Calculated properties

A surface Al atom (bonded to 3 N, and to C of the adsorbate; 1.8 Å below the adsorbate-free surface's top heavy atom) beside intact adsorbed CO on AlN(0001) surface with three F atoms per four surface Al atoms (surface coverage 1.00 nm⁻²) was studied in r2SCAN ΔSCF on r2SCAN+rVV10 geometries (remark: its lab check passed, but had no case like this; the slab has an unscreened polarization field; a bond of the surface opens), where its core-hole screening contribution to the Al 2p3/2 BE shift relative to the substrate signal equals 0.22 eV.